DFT results

cadmium tin telluride (CdSnTe<sub>2</sub>) [P4/mmm] was studied in DFT-PBEsol (remark: doubtful), where its ΔE<sub>mix</sub> vs. Fm-3m SnTe and Fm-3m CdTe equals -6.698 meV/atom. A neutral In antisite on the As site (In<sub>As</sub>) (site 7 of 7) in In<sub>7</sub>AlPAs<sub>7</sub> [Pmm2] (supercell of 32 atoms) was studied in r2SCAN0, where its theoretical HOMO-LUMO gap equals 0.000 eV. Within DFT-HSE06, a (10-11)-oriented surface of copper silicide (Cu<sub>3</sub>Si<sub>2</sub>) [R-3m] (9.3 Å thin film) is found to have a WF of 4.56 eV. Within DFT-r2SCAN, CsClF<sub>6</sub> [R-3] is found to have a lattice parameter a of 7.785 Å, a unit-cell parameter c of 7.880 Å, a mass density of 3.401 g/cc, an average distance from each atom to its closest neighbor of 1.964 Å and a minimum distance between any two atoms of 1.797 Å. a Ti<sub>8</sub>C<sub>3</sub>N<sub>2</sub>(110) slab [C2/m] (10.2 Å thin film) was studied in r2SCAN+D3(BJ)-ATM, where its WF equals 3.26 eV. The (110) surface of Ba8ZnGa2 [C2/m] (11.0 Å film) was studied in v2-sregTM, where its theoretical energy gap equals 0.00 eV. Within DFT-PBEsol, a neutral O interstitial in Mg2ZnIn8 [P4/mmm] (33-atom cell, from the pure elements) is found to have a formation enthalpy of -2.73 eV. BaSr3Cu2As2O2 [Pm] was studied in DFT-r2SCAN, where its hole conductivity effective mass (directional harmonic mean) equals 0.338 m_0, its G<sub>H</sub> equals 36.05 GPa, its aggregate Young's modulus Y (VRH) equals 89.96 GPa, its ΔE<sub>mix</sub> vs. P21/m Ba<sub>2</sub>CuAsO and P21/m Sr<sub>2</sub>CuAsO equals 18.32 meV/atom, its VRH Poisson's ratio equals 0.248 and its polycrystalline longitudinal elastic wave velocity v<sub>l</sub> equals 4.486 km s⁻¹.